DFT results

Calculations on CaMn3Sn4O12 in Im-3 with r²SCAN+U yield an elastic constant (C11) of 320 GPa, an elastic constant (C12) of 119 GPa and an elastic constant (C44) of 81.3 GPa. With r²SCAN, we obtain for tetragonal FePd2Au in P4/mmm a mean Bader basin volume (Fe) of 10.9 Å³, a mean Bader basin volume (Pd) of 15.7 Å³ and a mean Bader basin volume (Au) of 17.9 Å³. Calculations on orthorhombic TaV14W in Cmmm with r²SCAN yield a formation energy of 0.00 eV/atom. With r²SCAN+rVV10, we obtain for KLaNb6Cl18 in R3 a volume of 24.7 Å³/atom.